## PrCoGa in Pnma
r2SCAN results
elastic constant (C44): 44.6 GPa
elastic constant (C55): 46.7 GPa
elastic constant (C66): 46.5 GPa